Relaxed structures from a DFT study of interstitial O near the interface of amorphous Al2O3 on amorphous InGaZn4O7

They can include metastable forms and reference structures, such as a clean host or a free molecule. Learned potentials proposed many of the starting structures, and made any amorphous part.

A periodic cell (Al52Ga11In11O156Zn44, charge -2), relaxed in r2SCAN:
274
Lattice="11 0 0 0 11 0 0 0 25.5228" pbc="T T T"
Al 3.598 1.347 0.025
Zn 3.53 4.395 0.041
Zn 0.532 1.321 0.169
O 5.484 3.883 0.181
O 8.528 7.748 0.175
Al 10.654 4.576 0.352
Zn 2.202 6.985 0.399
Zn 10.48 7.905 0.415
Zn 5.054 8.624 0.384
Ga 6.608 0.482 0.526
O 6.957 9.711 0.585
In 7.53 5.806 0.685
O 3.17 8.843 0.772
Zn 8.601 2.262 1.431
O 2.96 5.597 1.432
O 5.971 7.193 1.432
O 3.939 1.835 1.691
O 10.416 1.532 1.815
O 6.855 1.332 2.133
O 7.753 3.941 2.066
O 10.833 4.455 2.143
O 0.862 7.59 2.113
In 7.735 8.439 2.119
In 5.69 3.17 2.274
Zn 4.432 6.499 2.388
O 8.612 6.558 2.55
Zn 1.334 5.685 2.597
Zn 2.357 8.9 2.63
Zn 10.749 10.866 2.792
O 9.541 9.349 2.925
O 1.682 10.681 2.954
Ga 3.052 0.934 3.068
Zn 0.328 2.742 3.155
O 4.837 4.848 3.304
In 8.953 4.789 3.628
Zn 10.492 7.699 3.57
O 3.791 7.911 3.608
O 6.95 9.597 3.63
O 2.158 2.422 3.791
Zn 6.286 0.624 3.896
O 4.386 10.976 3.869
O 5.522 2.511 4.365
O 1.958 5.448 4.449
Zn 5.299 8.9 4.444
Ga 8.635 10.022 4.576
O 10.214 3.327 4.704
In 3.417 3.809 4.698
O 10.279 0.159 4.764
Zn 5.755 5.692 4.795
O 0.906 8.372 4.889
O 9.971 6.257 4.99
Zn 2.59 7.308 5.057
O 7.578 4.978 5.262
O 7.69 0.442 5.365
Zn 0.929 10.302 5.373
O 6.341 7.336 5.52
O 8.927 8.593 5.696
Zn 4.288 0.4 5.785
In 0.393 4.778 5.75
Zn 9.476 1.562 5.926
Ga 8.116 6.836 5.874
O 4.679 4.627 6.077
O 2.436 0.183 6.227
In 6.477 3.189 6.179
O 5.232 9.733 6.188
O 1.891 3.546 6.645
In 10.704 7.91 6.636
O 3.288 7.761 6.785
O 5.411 1.44 7.025
Zn 6.719 10.808 6.976
Zn 1.603 1.623 7.11
O 8.261 2.469 7.147
Zn 5.356 8.163 7.258
O 0.594 6.141 7.386
O 0.64 9.572 7.415
Zn 2.689 9.525 7.535
O 10.759 1.46 7.592
O 8.769 6.903 7.679
Zn 4.75 5.11 7.942
Zn 2.405 6.723 8.133
O 6.314 4.049 8.18
Ga 2.028 3.81 8.534
O 5.629 6.764 8.52
O 6.874 9.644 8.508
Zn 4.294 1.19 8.62
Zn 9.796 2.865 8.566
Zn 7.122 2.397 8.802
Zn 7.342 5.644 8.848
O 3.905 10.289 8.848
Zn 0.094 10.889 8.753
Zn 10.256 5.71 8.915
O 2.614 2.116 8.957
O 3.17 5.143 9.028
In 8.478 8.505 9.224
O 0.387 4.002 9.3
O 8.807 4.476 9.347
O 2.146 8.003 9.494
O 9.579 10.188 9.789
O 5.813 1.445 9.892
O 8.667 2.069 10.118
O 10.323 7.251 10.098
Zn 5.739 10.239 10.136
O 1.217 0.062 10.373
O 7.558 7.073 10.426
Zn 5.592 7.242 10.405
In 2.875 9.635 10.629
Ga 1.033 7.346 10.81
Ga 8.595 0.403 10.883
Ga 8.479 3.718 11.139
In 2.255 1.739 11.204
Zn 3.519 5.191 11.17
O 4.747 8.772 11.188
Ga 5.49 2.525 11.334
O 6.656 3.965 11.331
Zn 0.398 4.428 11.318
O 3.814 3.288 11.443
O 7.191 10.421 11.432
O 3.833 0.312 11.53
O 1.723 5.785 11.48
Zn 10.86 10.04 11.563
Zn 8.976 6.954 11.785
O 9.623 5.001 11.863
O 1.273 8.774 11.942
O 4.999 6.14 11.99
O 0.614 2.698 12.116
O 9.746 0.403 12.319
O 9.475 8.636 12.674
Zn 6.52 5.276 12.827
O 8.409 2.636 12.879
Zn 4.801 7.873 12.975
O 5.626 1.728 13.128
Zn 7.885 9.69 13.101
Al 4.184 0.577 13.218
Ga 10.142 2.027 13.192
O 2.926 1.716 13.521
O 8.01 6.242 13.649
Zn 0.125 8.424 13.723
Zn 4.234 3.28 13.903
Zn 9.834 5.457 13.87
O 0.431 6.559 13.984
O 3.126 7.571 13.979
O 6.37 8.461 14.06
Ga 7.122 2.399 14.169
Zn 1.465 2.786 14.152
O 4.28 10.143 14.244
O 2.693 4.495 14.271
O 10.45 3.735 14.401
O 6.197 4.049 14.433
Al 2.094 6.18 14.374
O 0.118 1.329 14.543
O 1.308 9.771 14.559
O 7.241 10.771 14.642
Al 7.559 7.415 14.933
Al 2.907 9.093 14.858
Al 5.799 9.864 15.263
Al 0.369 10.943 15.518
O 7.849 1.947 15.825
O 8.977 7.861 15.804
O 4.163 2.788 15.854
Al 6.189 4.932 16.041
O 9.743 10.385 15.998
Al 8.195 0.207 16.057
Al 10.756 3.729 16.11
O 6.605 6.611 16.14
Al 3.044 4.176 16.18
O 4.465 5.335 16.201
O 2.044 6.079 16.196
O 1.475 3.191 16.275
O 3.373 8.785 16.505
O 5.309 0.186 16.575
O 10.467 5.361 16.68
O 6.402 9.005 16.71
O 0.622 8.482 16.78
O 7.711 4.42 16.914
O 1.11 0.399 16.984
Al 9.851 8.81 16.981
Al 4.759 1.758 17.094
Al 0.613 6.677 17.194
O 9.918 2.815 17.305
Al 8.024 2.725 17.497
Al 3.478 6.241 17.458
Al 1.591 1.928 17.566
Al 8.942 5.707 17.704
Al 2.098 8.919 17.659
O 7.713 0.083 17.778
Al 6.34 7.523 17.764
O 6.091 2.588 18.035
O 3.039 4.557 18.02
Al 6.088 10.301 17.985
O 3.267 1.548 18.052
O 10.125 7.175 18.155
O 2.164 7.186 18.414
O 4.88 6.661 18.477
O 7.583 6.555 18.586
O 9.581 9.578 18.633
O 1.065 2.868 18.989
O 2.294 10.018 18.969
O 8.702 1.982 19.131
O 5.916 8.874 19.07
Al 8.939 0.179 19.239
Al 10.17 3.089 19.154
O 9.21 4.646 19.189
O 5.141 0.253 19.35
Al 3.353 0.38 19.364
Al 2.467 4.076 19.605
Al 5.712 3.077 19.682
Al 10.028 8.214 19.663
O 1.078 5.318 20.018
O 6.375 4.675 20.077
Al 5.145 5.937 20.071
O 3.934 3.035 20.185
Al 8.057 5.629 20.183
O 0.691 8.376 20.209
O 10.68 0.343 20.296
Al 1.959 6.994 20.286
O 9.096 7.066 20.501
Al 1.095 10.136 20.468
O 3.519 5.55 20.606
Al 5.017 8.63 20.557
O 7.78 10.802 20.573
Al 6.148 0.337 20.905
O 2.411 0.433 20.855
O 3.289 8.272 20.93
O 10.479 3.082 20.993
O 5.977 2.082 21.14
O 5.826 7.148 21.186
Al 0.476 4.457 21.423
O 5.259 9.978 21.643
Al 10.73 1.482 21.695
O 9.56 9.189 21.698
Al 4.369 2.584 21.88
O 2.086 3.824 21.997
O 8.307 5.56 22.058
O 1.785 6.629 22.121
Al 9.002 7.401 22.185
Al 8.447 10.473 22.221
O 0.952 10.066 22.406
Al 3.232 5.324 22.484
Al 2.331 0.324 22.621
O 9.229 1.143 22.559
Al 2.936 8.05 22.723
O 3.979 1.131 22.797
O 4.682 4.069 22.83
O 6.81 0.318 22.968
O 1.056 1.638 22.958
O 10.737 4.849 22.993
O 7.585 7.952 23.028
O 4.175 6.809 23.133
Al 5.943 7.211 23.083
O 10.395 7.483 23.325
Al 10.573 9.305 23.348
O 7.514 3.375 23.429
Al 8.908 4.609 23.356
Al 5.049 10.537 23.385
O 3.249 9.816 23.47
Al 7.871 1.65 23.557
Al 0.785 6.361 23.671
Al 1.614 3.279 23.754
O 8.927 9.966 23.938
Al 6.009 4.219 24.02
O 2.248 5.083 24.079
O 5.706 8.859 24.098
O 6.485 5.884 24.234
O 1.921 7.843 24.221
Al 7.668 8.893 24.564
O 2.998 2.743 24.747
Al 2.091 9.553 24.984
O 5.025 0.398 25.085
O 0.374 3.165 25.106
O 9.042 4.736 25.143
O 0.273 9.525 25.088
O 7.974 1.459 25.285
O 2.155 0.321 25.415
O 0.325 6.143 25.451

A periodic cell (Al52Ga11In11O156Zn44), relaxed in r2SCAN:
274
Lattice="11 0 0 0 11 0 0 0 25.5228" pbc="T T T"
O 2.164 0.311 0.001
Al 3.606 1.343 0.054
Zn 3.545 4.377 0.051
Zn 0.542 1.32 0.209
O 5.495 3.872 0.181
O 8.555 7.756 0.181
Al 10.669 4.57 0.348
Zn 2.251 6.946 0.36
Zn 10.512 7.897 0.447
Zn 5.078 8.633 0.387
Ga 6.638 0.501 0.512
O 6.998 9.731 0.586
In 7.557 5.82 0.672
O 3.194 8.827 0.79
Zn 8.614 2.303 1.435
O 2.984 5.591 1.447
O 6.005 7.199 1.44
O 3.939 1.869 1.712
O 10.42 1.552 1.846
O 6.866 1.364 2.125
O 7.752 3.981 2.074
O 10.842 4.464 2.141
O 0.859 7.596 2.095
In 7.743 8.455 2.127
In 5.691 3.189 2.28
Zn 4.455 6.511 2.386
Zn 1.342 5.697 2.58
O 8.688 6.6 2.574
Zn 2.351 8.887 2.627
Zn 10.723 10.892 2.812
O 9.537 9.364 2.968
Ga 3.047 0.945 3.062
O 1.673 10.671 3.051
Zn 0.335 2.775 3.171
O 4.87 4.873 3.334
Zn 10.479 7.678 3.534
In 8.944 4.815 3.642
O 3.793 7.904 3.621
O 6.951 9.578 3.669
Zn 6.322 0.608 3.846
O 2.159 2.428 3.818
O 4.41 10.973 3.815
O 5.474 2.499 4.398
O 1.947 5.457 4.446
Zn 5.248 8.964 4.443
Ga 8.653 10.013 4.616
O 10.206 3.366 4.715
In 3.428 3.844 4.675
O 10.292 0.163 4.807
Zn 5.741 5.758 4.839
O 0.931 8.374 4.844
O 9.952 6.304 5.045
Zn 2.607 7.291 5.073
Zn 1.039 10.324 5.229
O 7.564 5.009 5.278
O 7.673 0.438 5.362
O 6.367 7.387 5.573
Zn 4.334 0.568 5.681
In 0.381 4.827 5.757
O 8.931 8.643 5.819
Zn 9.453 1.58 5.914
Ga 8.141 6.859 5.92
O 4.654 4.662 6.102
O 2.479 0.272 6.161
In 6.466 3.244 6.176
O 5.046 9.766 6.214
In 10.771 7.965 6.603
O 1.851 3.594 6.668
O 3.293 7.714 6.82
Zn 6.653 10.787 6.912
O 5.431 1.464 7.049
Zn 1.553 1.664 7.009
O 8.23 2.481 7.139
Zn 5.393 8.149 7.244
O 0.594 6.18 7.423
O 0.824 9.528 7.421
Zn 2.903 9.61 7.353
O 10.743 1.5 7.592
O 8.744 6.874 7.742
Zn 4.697 5.119 7.982
O 6.266 4.037 8.213
Zn 2.374 6.794 8.209
O 6.776 9.584 8.415
Zn 9.743 2.88 8.538
Ga 1.991 3.841 8.532
O 5.614 6.755 8.543
Zn 4.26 1.194 8.573
Zn 0.101 10.85 8.619
Zn 7.026 2.345 8.764
Zn 7.316 5.625 8.843
O 2.594 2.131 8.908
Zn 10.259 5.738 8.931
O 3.875 10.307 8.909
O 3.135 5.129 9.135
In 8.364 8.481 9.183
O 8.813 4.471 9.328
O 0.411 4.043 9.414
O 9.542 10.14 9.643
O 2.357 7.736 9.828
O 5.735 1.387 9.916
O 8.587 2.046 10.081
Zn 5.692 10.206 10.052
O 10.416 7.171 10.232
O 1.171 10.984 10.263
Zn 5.542 7.277 10.4
O 7.543 7.05 10.451
Ga 8.543 0.343 10.745
In 2.853 9.614 10.662
In 2.177 1.704 10.997
Ga 1.068 7.277 11.02
Ga 8.452 3.705 11.074
Zn 3.465 5.131 11.203
O 4.761 8.831 11.238
O 7.202 10.284 11.294
Ga 5.448 2.468 11.361
O 6.639 3.896 11.353
Zn 0.398 4.424 11.399
Zn 10.778 9.976 11.375
O 3.756 3.211 11.536
O 3.552 0.32 11.756
Zn 8.998 6.935 11.787
O 9.595 4.962 11.852
O 4.933 6.147 11.94
O 1.694 5.797 12.032
O 1.211 8.826 12.003
O 0.677 2.648 12.072
O 9.693 0.366 12.175
Zn 6.46 5.321 12.747
O 9.43 8.641 12.658
Ga 10.208 1.903 13.037
O 8.549 2.759 12.979
Zn 4.737 7.859 12.981
Zn 7.788 9.609 13.018
O 5.686 1.61 13.095
Al 4.137 0.546 13.38
O 7.985 6.222 13.629
Zn 0.084 8.624 13.662
Zn 4.285 3.308 13.886
Zn 9.43 4.985 13.851
O 3.025 7.545 13.887
Al 1.99 6.097 13.97
O 3.17 1.72 14.144
Ga 7.118 2.418 14.107
O 6.347 8.321 14.112
Zn 1.534 2.763 14.191
O 2.778 4.496 14.211
O 6.187 4.071 14.296
O 0.324 6.787 14.319
O 4.236 10.008 14.31
O 0.202 1.275 14.366
O 10.811 3.906 14.42
O 7.206 10.651 14.591
O 1.267 9.712 14.783
Al 2.853 8.952 14.933
Al 7.563 7.318 14.986
Al 5.781 9.766 15.246
Al 0.379 0.053 15.529
O 7.822 1.922 15.769
O 9.055 7.955 15.822
O 9.71 10.517 15.929
Al 8.105 0.214 15.97
Al 5.899 4.739 16.018
O 4.407 5.681 16.04
Al 10.634 6.891 15.97
O 4.628 3.189 16.103
O 2.087 5.954 16.103
O 1.621 3.233 16.244
Al 10.904 4.076 16.172
Al 3.12 4.316 16.163
O 9.562 5.478 16.253
O 6.879 6.36 16.285
O 5.345 0.159 16.538
O 3.168 8.47 16.574
O 0.788 5.667 16.683
O 6.33 8.882 16.695
O 7.249 4.11 17.023
O 0.265 8.28 17.023
Al 9.72 9.128 17.002
O 0.892 0.547 17.057
Al 4.857 1.768 17.121
O 9.955 3.036 17.206
Al 1.618 2.006 17.517
Al 8.018 2.586 17.504
Al 8.304 5.424 17.481
Al 3.509 6.421 17.457
O 7.746 10.955 17.709
Al 6.37 7.494 17.843
Al 1.884 8.636 17.787
O 3.288 1.513 17.928
O 3.182 4.65 17.976
Al 6.073 10.246 17.972
O 6.181 2.268 18.239
O 4.991 6.589 18.484
O 7.705 6.638 18.634
O 2.391 7.187 18.61
O 9.478 9.455 18.712
O 2.171 10.014 18.831
O 1.119 2.937 18.933
O 8.862 1.899 18.99
Al 10.224 3.145 19.047
O 9.097 4.596 19.023
O 5.986 8.841 19.099
Al 3.296 0.315 19.233
O 5.058 0.112 19.318
Al 8.952 0.156 19.251
Al 2.515 4.154 19.509
Al 5.728 3.076 19.72
O 3.935 3.07 20.138
O 6.431 4.671 20.064
O 1.127 5.286 20.061
Al 8.169 5.619 20.15
Al 5.18 5.916 20.106
Al 9.992 8.484 20.078
O 0.713 8.394 20.172
O 10.666 0.259 20.284
Al 2 6.955 20.326
Al 1.165 10.131 20.425
O 9.352 6.963 20.48
Al 5.028 8.634 20.58
O 7.753 10.85 20.558
O 3.557 5.559 20.654
Al 6.083 0.331 20.832
O 2.443 0.393 20.791
O 10.498 3.062 20.914
O 3.299 8.326 20.981
O 5.915 2.05 21.159
O 5.842 7.151 21.208
Al 0.544 4.381 21.425
O 9.486 9.178 21.645
Al 10.723 1.462 21.654
O 5.303 9.979 21.668
Al 4.281 2.605 21.863
O 8.337 5.541 22.03
O 2.148 3.772 22.054
O 1.812 6.631 22.145
Al 9.01 7.288 22.198
Al 8.397 10.498 22.232
O 0.946 10.044 22.374
O 9.223 1.147 22.528
Al 3.262 5.323 22.517
Al 2.336 0.305 22.58
O 3.953 1.131 22.784
O 4.696 4.067 22.832
Al 2.954 8.061 22.752
O 1.052 1.611 22.921
O 6.837 0.308 23.035
O 10.757 4.816 22.971
O 7.62 7.922 23.029
Al 5.957 7.211 23.1
O 4.191 6.819 23.173
Al 8.929 4.58 23.348
O 10.417 7.49 23.288
O 7.53 3.374 23.414
Al 10.607 9.304 23.386
Al 5.065 10.56 23.395
O 3.249 9.835 23.499
Al 7.89 1.658 23.568
Al 0.799 6.352 23.666
Al 1.625 3.252 23.772
O 8.961 9.948 23.899
Al 6.02 4.209 24.018
O 2.261 5.084 24.105
O 5.742 8.861 24.107
O 6.513 5.872 24.231
O 1.921 7.858 24.234
Al 7.694 8.891 24.561
O 3 2.724 24.762
Al 2.111 9.561 25.019
O 5.036 0.408 25.1
O 0.373 3.146 25.107
O 9.057 4.73 25.134
O 0.286 9.534 25.103
O 8.02 1.476 25.294
O 0.33 6.139 25.439

A periodic cell (Al52Ga11In11O156Zn44), relaxed in r2SCAN:
274
Lattice="11 0 0 0 11 0 0 0 25.5228" pbc="T T T"
Al 3.614 1.358 0.057
Zn 3.559 4.403 0.052
Zn 0.545 1.336 0.211
O 5.513 3.902 0.179
O 8.548 7.752 0.176
Al 10.67 4.582 0.362
Zn 2.23 6.976 0.396
Zn 5.076 8.639 0.394
Ga 6.637 0.502 0.528
Zn 10.502 7.903 0.454
O 6.992 9.731 0.595
In 7.547 5.812 0.669
O 3.196 8.845 0.801
Zn 8.615 2.303 1.441
O 2.984 5.603 1.448
O 6.002 7.196 1.436
O 3.952 1.871 1.715
O 10.418 1.553 1.843
O 6.872 1.366 2.135
O 7.753 3.982 2.073
O 0.869 7.598 2.094
In 7.741 8.447 2.128
O 10.842 4.471 2.152
In 5.693 3.194 2.285
Zn 4.457 6.513 2.392
Zn 1.348 5.694 2.591
O 8.69 6.597 2.567
Zn 2.358 8.893 2.647
Zn 10.727 10.887 2.803
O 9.54 9.359 2.953
O 1.675 10.676 3.04
Ga 3.051 0.947 3.063
Zn 0.334 2.77 3.171
O 4.865 4.874 3.337
Zn 10.479 7.676 3.532
In 8.944 4.815 3.643
O 3.797 7.904 3.628
O 6.952 9.576 3.664
O 2.16 2.428 3.809
O 4.41 10.972 3.818
Zn 6.318 0.612 3.858
O 5.48 2.504 4.394
O 1.952 5.457 4.449
Zn 5.261 8.951 4.454
Ga 8.654 10.011 4.606
O 10.2 3.357 4.71
In 3.425 3.836 4.685
O 10.29 0.157 4.793
Zn 5.735 5.754 4.845
O 0.93 8.366 4.839
O 9.958 6.294 5.039
Zn 2.61 7.289 5.078
Zn 1.024 10.312 5.236
O 7.563 5.013 5.276
O 7.677 0.432 5.361
O 6.359 7.383 5.579
Zn 4.328 0.542 5.691
In 0.38 4.814 5.75
O 8.933 8.63 5.795
Zn 9.45 1.577 5.904
Ga 8.134 6.856 5.919
O 4.654 4.658 6.107
O 2.473 0.246 6.159
In 6.464 3.241 6.177
O 5.063 9.758 6.218
O 1.858 3.577 6.637
In 10.765 7.943 6.598
O 3.289 7.717 6.823
Zn 6.663 10.78 6.917
O 5.434 1.454 7.036
Zn 1.548 1.644 7.005
O 8.23 2.484 7.128
Zn 5.393 8.15 7.262
O 0.596 6.161 7.42
O 0.801 9.516 7.414
Zn 2.879 9.6 7.372
O 10.733 1.486 7.573
O 8.753 6.88 7.735
Zn 4.699 5.107 7.992
O 6.268 4.029 8.213
Zn 2.38 6.775 8.203
O 6.789 9.571 8.418
Zn 9.734 2.871 8.531
Ga 2.003 3.824 8.501
Zn 4.27 1.18 8.565
O 5.603 6.747 8.554
Zn 0.07 10.84 8.607
Zn 7.033 2.335 8.762
O 2.588 2.104 8.852
Zn 7.309 5.62 8.859
Zn 10.245 5.724 8.912
O 3.891 10.289 8.909
O 3.126 5.116 9.128
In 8.393 8.489 9.189
O 8.808 4.471 9.338
O 0.407 4.001 9.368
O 9.542 10.156 9.677
O 2.353 7.733 9.814
O 5.737 1.373 9.902
O 8.585 2.047 10.065
Zn 5.715 10.199 10.053
O 10.4 7.17 10.204
O 1.196 10.969 10.22
O 7.534 7.059 10.44
Zn 5.534 7.265 10.414
In 2.867 9.598 10.659
Ga 8.572 0.375 10.81
In 2.178 1.688 10.948
Ga 1.05 7.276 10.989
Ga 8.446 3.686 11.096
Zn 3.481 5.078 11.224
Ga 5.454 2.466 11.34
O 6.626 3.913 11.345
Zn 0.4 4.362 11.325
O 4.766 8.822 11.261
O 7.193 10.342 11.318
O 3.743 3.157 11.425
Zn 10.821 10.047 11.394
O 3.513 0.298 11.787
O 9.625 4.951 11.832
Zn 8.982 6.939 11.757
O 1.665 5.766 11.977
O 4.935 6.126 11.956
O 1.202 8.814 11.989
O 0.743 2.643 12.114
O 9.772 0.441 12.187
O 9.382 8.657 12.626
Zn 6.485 5.314 12.773
O 8.494 2.678 12.89
Zn 4.693 7.82 13.004
Zn 7.726 9.589 13.012
O 5.679 1.623 13.078
Ga 10.221 2.001 13.147
Al 4.173 0.474 13.382
O 8.032 6.219 13.632
Zn 0.028 8.598 13.605
Zn 9.684 5.229 13.802
Al 1.944 5.945 13.869
O 2.961 7.426 13.92
Zn 4.367 3.212 13.955
O 2.808 4.328 14.018
Ga 7.134 2.441 14.091
Zn 1.651 2.586 14.119
O 6.358 8.317 14.083
O 0.189 6.719 14.206
O 0.277 1.17 14.346
O 3.294 1.599 14.302
O 6.186 4.076 14.328
O 4.221 9.907 14.292
O 10.613 3.707 14.384
O 7.151 10.661 14.581
O 1.214 9.584 14.804
Al 2.822 8.861 14.938
Al 7.576 7.317 14.967
Al 5.768 9.727 15.25
Al 0.346 10.958 15.536
O 1.544 5.297 15.662
O 7.805 1.92 15.759
O 9.095 7.863 15.862
O 9.646 10.479 15.917
Al 8.05 0.205 15.967
Al 5.861 4.799 16.039
O 4.227 5.656 15.992
Al 10.845 7.006 16.004
Al 10.971 3.943 16.095
Al 3.057 4.234 16.14
O 1.611 3.027 16.205
O 4.632 3.215 16.167
O 6.717 6.41 16.174
O 1.558 6.505 16.447
O 10.048 5.512 16.537
O 5.331 0.129 16.554
O 3.198 8.516 16.607
O 6.418 8.89 16.69
O 7.384 4.202 16.97
Al 9.645 9.115 17.037
O 0.862 0.423 17.081
Al 4.86 1.747 17.123
O 0.25 8.409 17.127
O 9.94 3.04 17.206
Al 3.429 6.466 17.435
Al 1.609 1.877 17.536
Al 8.009 2.6 17.474
Al 8.595 5.339 17.567
O 7.723 10.986 17.723
Al 6.382 7.423 17.768
Al 1.908 8.723 17.831
O 3.299 1.488 17.948
O 2.97 4.717 17.896
Al 6.074 10.218 17.983
O 6.195 2.335 18.202
O 5.004 6.478 18.401
O 7.771 6.593 18.529
O 2.46 7.293 18.68
O 9.415 9.472 18.743
O 1.116 2.895 18.907
O 2.215 10.061 18.901
O 8.847 1.915 18.992
Al 10.242 3.105 19.068
O 9.176 4.589 19.129
O 5.911 8.781 19.056
O 5.106 0.13 19.344
Al 8.929 0.174 19.256
Al 3.345 0.344 19.3
Al 2.482 4.158 19.471
Al 5.747 3.099 19.712
O 3.94 3.113 20.086
O 6.452 4.697 20.064
O 1.127 5.288 20.064
Al 5.177 5.928 20.076
Al 9.99 8.531 20.098
Al 8.162 5.641 20.157
O 0.71 8.421 20.201
O 10.672 0.267 20.294
Al 2.013 6.981 20.353
O 9.284 7.031 20.471
Al 1.181 10.156 20.463
O 3.558 5.588 20.641
Al 5.015 8.648 20.584
O 7.757 10.858 20.579
O 2.45 0.447 20.834
Al 6.1 0.359 20.888
O 10.541 3.037 20.927
O 3.294 8.358 21.022
O 5.893 2.084 21.153
O 5.84 7.158 21.19
Al 0.566 4.37 21.433
Al 10.741 1.449 21.685
O 9.511 9.208 21.681
O 5.302 9.987 21.677
Al 4.239 2.643 21.846
O 8.369 5.554 22.035
O 2.187 3.76 22.051
O 1.819 6.635 22.155
Al 9.012 7.303 22.207
Al 8.403 10.509 22.251
O 0.947 10.082 22.4
O 9.231 1.154 22.549
Al 3.275 5.341 22.514
Al 2.345 0.334 22.622
O 3.964 1.161 22.793
O 4.704 4.092 22.817
Al 2.964 8.076 22.779
O 6.829 0.338 23.011
O 1.057 1.632 22.962
O 10.78 4.807 22.977
O 7.616 7.947 23.017
Al 5.962 7.223 23.091
O 4.2 6.831 23.177
O 10.424 7.495 23.291
O 7.54 3.388 23.408
Al 8.946 4.585 23.352
Al 10.602 9.317 23.398
Al 5.062 10.572 23.406
O 3.254 9.854 23.517
Al 7.89 1.673 23.574
Al 0.809 6.358 23.676
Al 1.637 3.273 23.791
O 8.95 9.961 23.923
Al 6.026 4.223 24.006
O 2.268 5.093 24.099
O 5.743 8.872 24.11
O 6.527 5.885 24.213
O 1.926 7.869 24.247
Al 7.686 8.893 24.569
O 3.018 2.746 24.773
Al 2.109 9.575 25.034
O 5.042 0.418 25.104
O 0.39 3.166 25.128
O 9.064 4.734 25.136
O 0.285 9.54 25.114
O 8.008 1.483 25.297
O 0.33 6.148 25.442
O 2.167 0.33 25.514
